{"compound": "tetragonal CuMgPd2", "space_group": "I4/mmm, tetragonal", "method": "DFT (LDA)", "density of states within about 0.4 eV of the Fermi level [states/eV per atom]": 0.239}
{"compound": "triclinic Au4CoCuSn8", "space_group": "P-1, triclinic", "method": "SOGGA", "density of states within about 0.4 eV of the Fermi level [states/eV per atom]": 0.429}
{"compound": "tetragonal Be12Mo", "space_group": "I4/mmm, tetragonal", "system": "neutral Be on the Mo site, 52-atom cell", "method": "DFT-HSE06", "density of states within about 0.4 eV of the Fermi level [states/eV per atom]": 0.119}
{"compound": "orthorhombic In5Sc3", "space_group": "Cmmm, orthorhombic", "system": "neutral Sc on the In site (site 3 of 3), 32-atom cell", "method": "DFT-PBEsol", "density of states within about 0.4 eV of the Fermi level [states/eV per atom]": 0.700}
{"compound": "orthorhombic Ba2GaIn4Zn3", "space_group": "C222, orthorhombic", "method": "DFT-r2SCAN", "density of states within about 0.4 eV of the Fermi level [states/eV per atom]": 0.370}
{"compound": "NbVCo2", "space_group": "P4/mmm", "method": "DFT-PBEsol", "density of states within about 0.4 eV of the Fermi level [states/eV per atom]": 1.172, "spin polarisation near the Fermi level [%]": 15.87, "largest spin moment on one atom [μB]": 0.363}
{"compound": "trigonal CGe9Si2", "space_group": "P3m1, trigonal", "system": "P substitutional on Si (site 2 of 2), 1 in 6", "method": "DFT-HSE06", "density of states within about 0.4 eV of the Fermi level [states/eV per atom]": 0.111}
{"compound": "tetragonal TeY5", "space_group": "P4/mmm, tetragonal", "method": "OFR2", "density of states within about 0.4 eV of the Fermi level [states/eV per atom]": 1.335}